compound & space group & method & hole density of states mass [m_e] & effective density of valence states at 300 K [per cm³] & distance to the next valence band [eV] \\
\hline
Mg$_3$Ga$_2$Cl$_8$ & C2/m, #12 & r2SCAN+rVV10 & 2.3 & 8.9e+19 & 0.24 \\
SmYNBr3 & C2/m & r2SCAN+rVV10 & 7.0 & 4.7e+20 & 0.37 \\